Computed values

ordered Cd0.5Hg0.5S0.75Se0.25 (space group Pmm2)
functional: PET-MAD-S 1.6+D3(BJ) (machine-learned potential)
bulk modulus B: 57 GPa

ScAlN2 (space group P3m1), +3% biaxial strain in the (0001) plane
functional: r2SCAN
ΔE vs. the undeformed cell: 13.78 meV/atom
half-trace of the in-plane stress tensor (compression negative): 5.322 GPa

ordered Si0.5Ge0.125Sn0.375 (space group R3m)
functional: PBE
volume per atom: 27 Å³ per atom

Ca4CSeI2 (space group C2/m), on the lattice of Ca4CTeI2
functional: PBE
average nearest-neighbour interatomic distance: 2.817 Å
⟨d⟩ from the Se site to its 6 NNs: 3.058 Å

Nb2O5 (space group Pmmn), +2% uniaxial strain along [001]
functional: PBEsol
lowest optical-branch frequency at the BZ center (negative for an imaginary mode): 39.04 1/cm

ordered Mg0.6Zn0.4O (space group R-3m), at 8 GPa
functional: LDA
hole eff. mass (directional harmonic avg.): 1.154 mₑ

ordered WS0.5Se1.5 (space group P3m1), +0.75% biaxial strain in the (0001) plane
functional: r2SCAN+SOC
calculated direct band gap: 1.058 eV

ReMoO6 (space group P4/nmm)
functional: PET-MAD-S 1.6 (machine-learned potential)
maximum zone-centre vibrational frequency of the computational cell: 993.3 1/cm
configurational energy (P4212 ordering taken as zero): -13.55 meV/atom